r2SCAN+rVV10 gives germanium-arsenic-tellurium glass (38 at.% Ge, 31 at.% As and 31 at.% Te) (remark: a learned potential made the glass; this method failed its lab check; its conductivities tend to be low) an Allen-Feldman thermal conductivity at 600 K of 0.173 W/mK. r2SCAN+rVV10 predicts that Si18.8Al10.1B7.2O63.8 glass (remark: a learned potential made the glass) has a harmonic specific heat at 500 K of 1.02 J g⁻¹ K⁻¹ and a harmonic specific heat at 600 K of 1.09 J g⁻¹ K⁻¹. a learned potential predicts that germanium-antimony-tellurium-selenium glass (5 at.% Ge, 15 at.% Sb, 54.4 at.% Te and 25.6 at.% Se) has a dens. of 5.454 g/cm^3, a number density of 29.451 atoms/nm³ and a mean coordination number ⟨r⟩ of 2.570. r2SCAN+rVV10 predicts that amorphous Si56La36Al8 oxide (remark: a learned potential made the glass) has a mass density ρ_m of 4.09 g/cm^3. r2SCAN+rVV10 predicts that amorphous Sb11Ge6Se73Te10 (remark: a learned potential made the glass) has a dens. of 4.684 g/cm^3, a Young's modulus of 14.741 GPa, a mean coordination of 2.304, a bond length averaged over all bonds of 2.495 Å and a formation energy per atom (E_form) of -0.029 eV atom⁻¹. r2SCAN+rVV10 predicts that arsenic-tellurium-selenium glass (28 at.% As, 15 at.% Te and 57 at.% Se) (remark: a learned potential made the glass) has a dens. of 4.645 g/cm^3, a Young's modulus of 16.172 GPa, a mean coordination of 2.297, a bond length averaged over all bonds of 2.470 Å and a formation energy per atom (E_form) of 0.012 eV atom⁻¹. r2SCAN+rVV10 predicts that Al16Si12.7Hf8.6Zr3.7O29.5N29.5 glass (remark: a learned potential made the glass) has a dielectric constant (electronic part) of 4.24 and a static dielectric constant κ of 13.3. r2SCAN+rVV10 predicts that Zn/W-doped In2O3 glass (12 cation % Zn and 6 cation % W) (remark: a learned potential made the glass; this method failed its lab check; its conductivities tend to be low) has a κ_AF(300 K) of 0.752 W/mK and a 300 K thermal diffusivity of 0.303 mm²/s.